Computed values

formula; system; method; remark; static relative permittivity ε_r (lowest principal value); second-largest eigenvalue of the total (electronic + ionic) dielectric tensor; ε_static (largest eigenvalue)
SrTiO3/SrHfO3 superlattice (perovskite structure, (110) orientation); superlattice of 1 and 3 alternating cation planes, stress-free, P21, pseudocubic a ≤ b, clamped single domain at 0 K; r²SCAN+rVV10 with PBEsol's Born charges and ε∞; "not checked against measurements; the cell is polar, so this may be a frozen ferroelectric's response; omits the quantum motion that keeps real SrTiO3 non-polar"; 26.6; 32.8; 37.3
rutile TiO2 supercell (16 formula units) with 1 Ga and 1 Sb substituting for Ti atoms; lowest-energy supercell configuration found, free of stress, orthorhombic Fmm2, undistorted rutile cell axes a ≤ b, single domain at 0 K, clamped cell; r²SCAN+rVV10 with PBEsol's Born charges and ε∞; "this method missed its lab check; functionals disagree over twofold along one direction; the cell is polar, so this may be a frozen ferroelectric's response; undoped rutile TiO2 comes out much too soft"; 258; 281; 334
Ruddlesden-Popper Sr4Ti3O10 with 1 Ba for Sr in 2 formula units; stress-free, space group Amm2, the ideal Ruddlesden-Popper cell's axes a ≤ b, single domain at 0 K and fixed strain; DFT-LDA; "the same calculation in r2SCAN+rVV10 missed its lab check; functionals disagree over twofold along one direction"; 36.5; 220; 234